transition-state theory on r2SCAN+rVV10 run on amorphous SiO2 with 4.1 OH per nm², reaction [C2H3O2]* + TiCl4 → Cl* + [C2H3O2]TiCl3 at a full inhibitor layer of acetic acid (bound by AcOH + OH* → C2H3O2* + H2O; 3.4 per nm²), 1.45 nm² cell, gas at 10 Pa (remark: not checked against measurements; an unconfirmed saddle; one patch of a glass that a learned potential made; the slab has a lower form; with estimated vibrations) finished: log10 of the prefactor of the reaction from the adsorbed state in s⁻¹ at 250 °C = 13.1, log10 k_fwd (k_fwd in s⁻¹, adsorbed reactant) at 250 °C = -0.2
transition-state theory on r2SCAN+rVV10 run on Ru (0001), bare, reaction [C6H5N]H* + Ti(NMe2)4 → [C6H5N]Ti(NMe2)3* + HNMe2 (Ti(NMe2)4 = tetrakis(dimethylamido)titanium) at a full inhibitor layer of aniline (bound by aniline → C6H6N* + ½ H2; 1.9 per nm²), 10 Pa gas pressure, 1.57 nm² cell (remark: not checked against measurements; with estimated vibrations) finished: log10 of the prefactor of the reaction from the adsorbed state in s⁻¹ at 250 °C = 8.1, log10 k_fwd (k_fwd in s⁻¹, adsorbed reactant) at 250 °C = 3.6
transition-state theory on r2SCAN+rVV10 run on non-crystalline Si3N4 with 4.3 surface NH2 and 4.3 surface NH per square nanometer, reaction Ru(tmm)(CO)3 → RuC7H6O3(NH2)* (in which the surface's Si-N bond parts, with what it took from the surface in brackets; Ru(tmm)(CO)3 = tricarbonyl(trimethylenemethane)ruthenium), 10 Pa gas pressure, 1.16 nm² cell (remark: this method missed its lab check on sticking probabilities; its edge-sharing tetrahedra may be unusually reactive; one patch of a glass that a learned potential made; the slab has a lower form; with estimated vibrations) finished: log10 of the prefactor of the reaction from the adsorbed state in s⁻¹ at 250 °C = 10.8, log10 k_fwd (k_fwd in s⁻¹, adsorbed reactant) at 250 °C = -5.0
transition-state theory on r2SCAN+rVV10 run on W (110), bare, reaction [C4H12NSi]* + MoCp2H2 → H* + [C4H12NSi]MoH(C5H5)2* (MoCp2H2 = bis(cyclopentadienyl)dihydridomolybdenum) at a full inhibitor layer of bis(dimethylamino)dimethylsilane (bound by SiMe2(NMe2)2 → SiC4H12N* + C2H6N*; 1.3 per nm²), 10 Pa gas pressure, 1.48 nm² cell (remark: not checked against measurements; from a constrained structure, not a true saddle; with estimated vibrations) finished: log10 of the prefactor of the reaction from the adsorbed state in s⁻¹ at 250 °C = 12.0, log10 k_fwd (k_fwd in s⁻¹, adsorbed reactant) at 250 °C = -10.6
transition-state theory on r2SCAN+rVV10 run on clean TiN(100) surface, reaction [C5H4N]* + Ru(EtCp)(dmpd) → dmpd* + [C5H4N]Ru(EtCp)* (Ru(EtCp)(dmpd) = (2,4-dimethylpentadienyl)(ethylcyclopentadienyl)ruthenium) at a full inhibitor layer of pyridine (bound by pyridine → C5H4N* + ½ H2; 4.5 per nm²), less one molecule per cell,, 10 Pa gas pressure, 1.78 nm² cell (remark: not checked against measurements; a structure isn't fully relaxed; from a constrained structure, not a true saddle; its electronic state is in doubt; with estimated vibrations) finished: log10 of the prefactor of the reaction from the adsorbed state in s⁻¹ at 250 °C = 13.6, log10 k_fwd (k_fwd in s⁻¹, adsorbed reactant) at 250 °C = -52.3